With r2SCAN, we obtain for Pt4Sn (001) [Imma] (22.0 Å film) a mean density of states in a window of roughly ±0.2 eV centred on E_F of 0.726 states/eV per atom.
Calculations on the (11-20) surface of Sr2PtNiO6 [R-3] (8.3 Å film) with HSEsol (remark: doubtful) yield a calculated electronic band gap of 0.43 eV.